Calculated properties

spin-polarized r²SCAN+rVV10 on geometries relaxed without spin gives a shorted metal-ferroelectric-metal structure of Pca2_1 ZrO₂(001) with Ti-terminated TiN(111) as top and bottom electrodes (8 cation planes thick, rock-salt TiN strained to fit the film, abrupt single-domain model, polarization counted from cubic fluorite, with 1 O removed for each outermost cation at its top interface) (remark: not checked against measurements) an energy difference between the polarities (polarized up minus down) of -0.17 J/m². r²SCAN+rVV10 gives a TiC(001)/P4mm-PbZr₀.₅Ti₀.₅O₃(001)/TiC(001) capacitor under short-circuit boundary conditions (16 cation planes thick, ending in (Zr,Ti)O2 below and PbO above, ordered alloy, rock-salt TiC strained to fit the film, abrupt single-domain model) (remark: not checked against measurements; the electrode is strained by up to 7.7%) an energy difference between the polarities (polarized up minus down) of 0.39 J/m². PBEsol with a finer k-mesh on r²SCAN+rVV10 geometries gives a wurtzite Al₀.₆₇Sc₀.₃₃N(0001) film sandwiched between Ti-terminated TiN(111) electrodes under short-circuit conditions (8 cation planes thick, ordered alloy with zigzag chains of the rarer cation, rock-salt TiN strained to fit the film, abrupt single-domain model, with Sc in place of all the outermost cations at its top interface) (remark: not checked against measurements; the electrode is strained by up to 5.6%) an energy difference between the polarities (polarized up minus down) of 0.47 J/m². PBEsol on r²SCAN+rVV10 geometries gives a shorted capacitor of wurtzite Al0.67Sc0.33N (0001) on Pt(111) and under Nb-ended NbN(111) (8 cation planes thick, ordered alloy with zigzag chains of the rarer cation, fcc Pt and rock-salt NbN strained to fit the film, abrupt single-domain model) (remark: not checked against measurements; the top electrode is strained by up to 5.0%) an energy difference between the polarities (polarized up minus down) of 2.29 J/m². RPBE on r²SCAN+rVV10 geometries predicts that a short-circuited capacitor of tetragonal P4mm PbZr₀.₅Ti₀.₅O₃(001) with Co-terminated CoAl(001) electrodes (16 cation planes thick, ending in (Zr,Ti)O2 below and PbO above, ordered alloy, CsCl-type CoAl strained to fit the film, abrupt single-domain model) (remark: not checked against measurements; an energy is sensitive to spin) has an energy difference between the polarities (polarized up minus down) of -0.32 J/m². spin-polarized r²SCAN+rVV10 on geometries relaxed without spin predicts that an orthorhombic (Pca2_1) ZrO₂(001) ferroelectric capacitor with W(110) electrodes at zero bias (8 cation planes thick, bcc W strained to fit the film, abrupt single-domain model, polarization counted from cubic fluorite, with 1 O removed for each outermost cation at its top interface) (remark: not checked against measurements) has an energy difference between the polarities (polarized up minus down) of 0.43 J/m².